We ran ωB97M-V/SMD//B3LYP-D4 on the aqueous cleavage of the Si-O bond of Si(OH)2(O⁻)-OSiH3 (a cluster model of SiO2 in an alkali) by water (3 further explicit waters, in pure water, associative path) (remark: this method missed its lab check) and found that its ΔG(separated reactants → reactant complex) at 25 °C is -16.3 kJ/mol, its free energy of the Si–O bond-forming transition state TS1 relative to the isolated reactants at 25 °C is 35.7 kJ/mol, its ΔG(INT) vs. separated reactants (adduct, 25 °C) is 6.2 kJ/mol, its relative free energy of TS2 at 25 °C (Si-O cleavage, separated reactants taken as zero) is 27.6 kJ/mol and its G_rel of the product complex (25 °C, reference: infinitely separated reactants) is -13.2 kJ/mol.